compound; space group; system; theory; remark; result
Al3Sc; #221; L1_2 structure, at 4 GPa hydrostatic pressure, uniaxial tension along [111], other stresses relaxed, stress and strain measured from the pressurized state; r²SCAN; past the first instability in r2SCAN; "distance between the Al-Al neighbours that the load stretches most (at 17.5% tensile strain) 3.177 Å; distance between the Al-Al neighbours that the load stretches most (at 20% tensile strain) 3.226 Å; distance between the Al-Al neighbours that the load stretches most (at 22.5% tensile strain) 3.276 Å; distance between the Al-Al neighbours that the load stretches most (at 25% tensile strain) 3.326 Å; distance between the Al-Al neighbours that the load stretches most (at 27.5% tensile strain) 3.376 Å; distance between the Al-Al neighbours that the load stretches most (at 30% tensile strain) 3.427 Å"
PtAl2; #225; fluorite phase, relaxed tensile test along [100], constant confining pressure of 8 GPa, σ and ε referenced to the hydrostatically compressed crystal; r²SCAN; -; "distance between the Al-Al neighbours that the load stretches most (at 0% tensile strain) 2.900 Å; distance between the Al-Al neighbours that the load stretches most (at 1% tensile strain) 2.929 Å; distance between the Al-Al neighbours that the load stretches most (at 2.5% tensile strain) 2.973 Å; distance between the Al-Al neighbours that the load stretches most (at 5% tensile strain) 3.045 Å; distance between the Al-Al neighbours that the load stretches most (at 7.5% tensile strain) 3.118 Å"
CuAl2; I4/mcm; C16 structure, in shear on (110) along [1-11], other stresses relaxed; r²SCAN; -; "distance between the Al-Al neighbours that the load stretches most (at 0% shear strain) 3.069 Å; distance between the Al-Al neighbours that the load stretches most (at 1.4% shear strain) 3.096 Å; distance between the Al-Al neighbours that the load stretches most (at 3.5% shear strain) 3.137 Å; distance between the Al-Al neighbours that the load stretches most (at 7% shear strain) 3.212 Å; distance between the Al-Al neighbours that the load stretches most (at 10.5% shear strain) 3.293 Å; distance between the Al-Al neighbours that the load stretches most (at 14% shear strain) 3.366 Å"